Computed values

| Compound | Theory | Remark | Reaction energy relative to isolated adsorbed species, without coadsorbate interactions [eV] |
|---|---|---|---|
| the reaction (CH3)3CN* → CH3C(CH2)(CH3)N* + H* on Mo(110) | optB88-vdW//rev-vdW-DF2 | not checked against measurements | -0.15 |
| the reaction MoCp(NH)* → Mo(NH)* + (Cp)* on Mo/N-terminated β-Mo2N(001) | rev-vdW-DF2 | this method puts whole depositions too far uphill; the program warned about an electronic state | 1.22 |
| the reaction SiF2CH3* → CH3* + SiF2* on Ni-terminated δ-Ni2Si(100) (axes b < a < c) | RPBE//rev-vdW-DF2 | not checked against measurements | 0.42 |
| the reaction Ti(CH3C(CH2)CH3)CpCl2* → TiCpCl2* + CH3C(CH2)CH3* on Al-terminated Al3Ti(110) | r2SCAN+rVV10//rev-vdW-DF2 | this method puts whole depositions too far uphill; may include the slab's own magnetism | -1.14 |